{"compound": "Ge(100)-(2×1) with coadsorbed OH and H (one pair per dimer, all OH along one edge of the dimer row)", "system": "band of the Mo-Cl stretch of Cl bonded to Mo (mixed with the skeletal bend at Mo bonded to Cl and three O; one mode per cell) at the reacting site after the step O-H* + MoO2Cl2 → O-MoO2Cl* + HCl, 1.3 nm² cell", "method": "r2SCAN+rVV10", "remark": "the product may have lower forms", "mean length of the stretching bonds [Å]": 2.304, "Cartesian force constant between the bond's two atoms (along the bond) [eV/Å²]": 13.0, "share of the named motion in the band [%]": 56}
{"compound": "amorphous HfO2 surface with an OH density of 6.7 nm⁻²", "system": "reaction O-H* + Hf(MeCp)2Me(OMe) → O-Hf(MeCp)2Me* + MeOH (Hf(MeCp)2Me(OMe) = methoxo(methyl)bis(methylcyclopentadienyl)hafnium) at a full inhibitor layer of acetic acid (bound by AcOH + OH* → C2H3O2* + H2O; 6.7 per nm²), less one molecule per cell,, 1.19 nm² cell, gas at 10 Pa", "method": "transition-state theory on r2SCAN+rVV10", "remark": "not checked against measurements; a surface atom is drawn up, over an unknown barrier; an unconfirmed saddle; one patch of a glass that a learned potential made; other bonds change too; with estimated vibrations", "log10 of the net rate per site in s⁻¹, ignoring competing reactions (150 °C)": -12.4, "log10 of the net rate per site in s⁻¹, ignoring competing reactions (250 °C)": -10.8, "log10 of the net rate per site in s⁻¹, ignoring competing reactions (350 °C)": -9.7}
{"compound": "gas-phase dissociative electron attachment e⁻ + GeCpMe3 → GeMe3 + Cp⁻", "method": "r2SCAN-D4//ωB97X-D3(BJ)", "remark": "not checked against measurements", "thermochemical threshold energy at 0 K [eV]": 0.88}
{"compound": "reaction cyclo[CH(SiI2)CHCHCHCH]* → cyclo[CH(SiI)CHCHCHCH]* + I* on Si-terminated NiSi2(111)", "method": "harmonic transition-state theory on RPBE//rev-vdW-DF2", "log10 of the forward rate constant in s⁻¹ (200 °C)": 6.9, "log10 of the forward rate constant in s⁻¹ (300 °C)": 8.0, "log10 of the forward rate constant in s⁻¹ (400 °C)": 8.7, "log10 of the backward rate constant in s⁻¹ (300 °C, per site at unit coverages)": 6.1}